DFT results

[HSE06] SnCSi in #44: cell volume per atom = 17.0 Å^3/atom
[optB88-vdW] Ni2PdS4 in Cmmm: cell volume per atom = 16.0 Å^3/atom
[HSE06] Al-Y compound Al₂Y in #139: cell volume per atom = 21.2 Å^3/atom
[r2SCAN] In₄S₄TeSe in #44: cell volume per atom = 31.8 Å^3/atom